Calculated properties

Within HSE06 (relaxed in HSE06), molecular N2 at an interstitial site in a-Ga-Zn-O (Ga:Zn atomic ratio 1:2) (adjacent to a void, where the 0 charge state is an intact N2 molecule with one N coordinated to no cation and the other to Zn at 2.47 Å, EF at the conduction band edge, with respect to gaseous N2) (remark: a learned potential made the glass; not checked against measurements; without dispersion; one site in one model) is found to have a formation energy (charge 0) of 0.98 eV.

SiICH2CHCH2 on the Si-terminated (111) surface of NiSi2 was studied in r²SCAN+rVV10//rev-vdW-DF2 (remark: the same calculation in rev-vdW-DF2 missed its lab check), where its formation energy (against CH4(g), SiH4(g), HI(g) and H2(g)) equals 0.94 eV.

one N atom replacing one O atom in amorphous In-Ga-Zn oxide (In:Ga:Zn atomic ratio 10:1:1) (on O site, pre-defect bond distances to Ga/In/In = 1.84/2.04/2.14 Å, EC − EF = 0, w.r.t. ½N2 and ½O2) was studied in HISS (remark: a learned potential made the glass; not checked against measurements, and a related check on crystals missed; one site in one model), where its formation energy (charge +1) equals 5.90 eV and its formation energy (charge -1) equals 3.78 eV.

Within RPBE//rev-vdW-DF2, CHNH on the (321) surface of molybdenum (remark: the same calculation in rev-vdW-DF2 missed its lab check) is found to have a formation energy (against CH4(g), NH3(g) and H2(g)) of 0.87 eV.

interstitial O in amorphous InGaZnO4 of low density (4.75 g/cm³) (at a site where it rests at charge 0 as a peroxide ion, with O bonded to Ga at 1.89 Å, In at 2.15 Å, and O bonded to Zn at 2.05 Å, In at 2.22 Å, Fermi level at the conduction band minimum, against ½O2) was studied in HISS (remark: a learned potential made the glass; not checked against measurements, and a related check on crystals missed; one site in one model; includes a lasting rearrangement of the glass), where its formation energy (charge 0) equals 0.96 eV and its formation energy (charge -2) equals -2.18 eV.

F on O's site in amorphous Ga2O3 (mean over sites, Fermi level at the conduction band minimum, against ½F2 and ½O2) was studied in HSE06 (relaxed in HSE06) (remark: a learned potential made the glass; not checked against measurements), where its formation energy (charge +1) equals 0.47 eV and its formation energy (charge -1) equals 0.36 eV.

Al(CH3)Cl on the (0001) surface of ruthenium was studied in optB88-vdW//rev-vdW-DF2 (remark: the same calculation in rev-vdW-DF2 missed its lab check; some starts fell apart, so it may be short-lived), where its formation energy (against Al(s), CH4(g), HCl(g) and H2(g)) equals -2.51 eV.

Within optB88-vdW//rev-vdW-DF2, Ti(CH3)2Cp adsorbed on Si-terminated TiSi(210) (axes b < c < a) (remark: the same calculation in rev-vdW-DF2 missed its lab check) is found to have a formation energy (against Ti(s), CH4(g) and H2(g)) of 4.49 eV.

Within RPBE//rev-vdW-DF2, CH3CC/δ-Ni2Si(100) (Ni-terminated, axes b < a < c) (remark: the same calculation in rev-vdW-DF2 missed its lab check) is found to have a formation energy (against CH4(g) and H2(g)) of 4.31 eV.

SiH3SiH2SiH2 on the Si-terminated (111) surface of CoSi2 was studied in r²SCAN+rVV10//rev-vdW-DF2 (remark: the same calculation in rev-vdW-DF2 missed its lab check; a pose with a barely broken bond is lower; some starts fell apart, so it may be short-lived), where its formation energy (against SiH4(g) and H2(g)) equals -1.11 eV.

Within r2SCAN meta-GGA, a surface monovacancy on (111)-oriented bcc W (bigger slab supercell, 135 atomic sites, without reconstruction) (remark: not checked against measurements; this ideal face wouldn't be stable in equilibrium) is found to have a formation energy (against the bulk) of 0.69 eV.

WCl2* on Si-terminated t-WSi2(112) was studied in optB88-vdW//rev-vdW-DF2 (remark: the same calculation in rev-vdW-DF2 missed its lab check), where its formation energy (against W(s), HCl(g) and H2(g)) equals -2.30 eV.

F_i in a-In-Ga-Zn-O (In:Ga:Zn = 1:3:2) (at a site where it rests at charge -1 as a fluoride ion, with F bonded to Zn at 2.04 Å, Ga at 2.20 Å, In at 2.51 Å, Fermi level at the conduction band minimum, against ½F2) was studied in HSE06 (relaxed in HSE06) (remark: a learned potential made the glass; not checked against measurements; one site in one model; includes a lasting rearrangement of the glass), where its formation energy (charge -1) equals -3.70 eV.

Within optB88-vdW//rev-vdW-DF2, SiF3 on Co/Si-terminated CoSi(100) (remark: the same calculation in rev-vdW-DF2 missed its lab check) is found to have a formation energy (against HF(g), SiH4(g) and H2(g)) of -5.09 eV.

F_i in a-In-Ga-Zn-O (In:Ga:Zn = 2:3:1) (site where it relaxes to a fluoride ion in charge state -1, F coordinated to two In atoms at 2.09 and 2.23 Å, EF at the CBM, relative to ½F2) was studied in HSE06 (relaxed in HSE06) (remark: a learned potential made the glass; not checked against measurements; one site in one model), where its formation energy (charge -1) equals -3.50 eV.

Within HISS, interstitial H near the interface of SiO2 on Si0.75Ge0.25(001) strained to Si (2.0 Å into the amorphous SiO2 from interface 2, bonded to 1 O at charge +1, bonded to 1 H at charge -1, Fermi level at the VBM of Si0.75Ge0.25, against H2 molecules) (remark: one site in one model; the defect moves or rebonds away from this site; its depth differs with its charge; not checked against measurements) is found to have a formation energy (charge -1) of 2.32 eV.

Within r²SCAN+rVV10//rev-vdW-DF2, CH3CCHCCH2 on Al/Sc-terminated Al3Sc(111) (remark: the same calculation in rev-vdW-DF2 missed its lab check) is found to have a formation energy (against CH4(g) and H2(g)) of 5.39 eV.

Within r²SCAN+rVV10//rev-vdW-DF2, AlH(CH3)2Cl on Al/Ir-terminated IrAl(110) (remark: the same calculation in rev-vdW-DF2 missed its lab check; a bond is so stretched that an adsorbate may be little more than its pieces) is found to have a formation energy (against Al(s), CH4(g), HCl(g) and H2(g)) of -2.68 eV.

Within optB88-vdW//rev-vdW-DF2, SiI on the Si-terminated (10-12) surface of NbSi2 (remark: the same calculation in rev-vdW-DF2 missed its lab check; a pose with a barely broken bond is lower; some starts fell apart, so it may be short-lived) is found to have a formation energy (against SiH4(g), HI(g) and H2(g)) of -1.65 eV.

Within optB88-vdW//rev-vdW-DF2, BO on the Al-terminated (110) surface of Al3Ta (remark: the same calculation in rev-vdW-DF2 missed its lab check) is found to have a formation energy (against BH3(g), H2O(g) and H2(g)) of -1.78 eV.

an interstitial N2 molecule in amorphous In-Ga-Zn oxide (In:Ga:Zn = 2:2:1) (site beside a cavity, molecular N2 when q = 0, metal-bonded through only one N, N–Zn bond length 2.25 Å, n-type limit with EF at the CBM, vs. N2 gas) was studied in DD-PBE0 (remark: a learned potential made the glass; not checked against measurements; without dispersion; one site in one model; includes a lasting rearrangement of the glass), where its formation energy (charge 0) equals 1.09 eV.

CHCCH on the (111) surface of rhodium was studied in optB88-vdW//rev-vdW-DF2 (remark: the same calculation in rev-vdW-DF2 missed its lab check), where its formation energy (against CH4(g) and H2(g)) equals 3.18 eV.

Within rev-vdW-DF2, adsorbed PF2 on silicon-terminated MoSi2(10-11) (hexagonal polymorph) (remark: this method missed its lab check; the surface itself rearranges) is found to have a formation energy (against HF(g), PH3(g) and H2(g)) of -2.05 eV.

Within DFT (PBEsol), the Al vacancy on fcc Al(210) (ideal cut) (remark: not checked against measurements; this ideal face wouldn't be stable in equilibrium) is found to have a formation energy (against the bulk) of 0.04 eV.